Calculated properties

Calculations on BaSbO2At (space group #63) with r2SCAN+rVV10 yield a hole mass (along c) of 1.4 m_e, a hole mass (along a) of 1.9 m_e and a hole mass (along b) of 12 m_e. Calculations on Ba3InRhO6 (space group R-3c) with DFT (r2SCAN) yield a hole mass (in the ab plane) of 13 m_e and a hole mass (along c) of 1.6 m_e. Calculations on NaEu(SO4)2 (space group P21/m) with DFT (r2SCAN) yield a hole mass (at 3° from a) of 3.1 m_e and a hole mass (at 3° from the normal to the ab plane) of 14 m_e. With DFT (r2SCAN), we obtain for Sr2AuO2F (space group R-3m) a hole mass (in the ab plane) of 7.2 m_e. With DFT (r2SCAN), we obtain for SrCdAsH (space group #186) a hole mass (in the ab plane) of 0.59 m_e and a hole mass (along c) of 1.1 m_e. With r2SCAN+U, we obtain for Li3MnSiO4(CO3) (space group #11) a hole mass (along c) of 8.2 m_e. Calculations on RbGe3TaO9 (space group P-6c2) with DFT (r2SCAN) yield a hole mass (in the ab plane) of 14 m_e and a hole mass (along c) of 1.4 m_e. Calculations on barium cobaltite (BaCoO3) (space group #5) with r2SCAN+U yield a hole mass (at 7° from a) of 3.0 m_e, a hole mass (along b) of 5.5 m_e and a hole mass (at 7° from the normal to the ab plane) of 11 m_e. Calculations on Cs3MgSn2Cl9 (space group #164) with r2SCAN+rVV10 yield a hole mass (in the ab plane) of 2.2 m_e and a hole mass (along c) of 0.56 m_e. Calculations on C11H11CdNO5 (space group #2) with r2SCAN+rVV10 yield a hole mass (at 6° from c) of 4.8 m_e and a hole mass (at 14° from the normal to the ac plane) of 33 m_e. With r2SCAN+rVV10, we obtain for C4H14Cl4N2Pd (space group P21/c) a hole mass (along c) of 1.3 m_e and a hole mass (along b) of 1.4 m_e. Calculations on CsK2At3 (space group #164) with r2SCAN+rVV10 yield a hole mass (in the ab plane) of 2.4 m_e and a hole mass (along c) of 2.4 m_e.